compound, case, theory, remark, binding energy Eb of the zinc 2p3/2 level with respect to the vacuum level of the surface without adsorbates (calibrated to one measured line) [eV]
"hydroxylated wurtzite ZnO(0001), with 5.6 bridging OH per nm²", "Zn atom (in HOZn; bonded to O, and to 2 O of the surface) of the adsorbed product of the step O-ZnEt* + OH → O-Zn(OH)* + Et (earlier: ZnEt2 binds at O-H and loses Et as C2H6), coverage 0.92 per nm²", HSE06 ΔSCF on r²SCAN+rVV10 geometries, "its lab check passed, but had no case like this; the slab has an unscreened polarization field; the slab's own field lowers the top's lines by roughly 0.2 eV against the substrate's; its calibration, in a metal, may not carry over; the product may have lower forms", 1025.16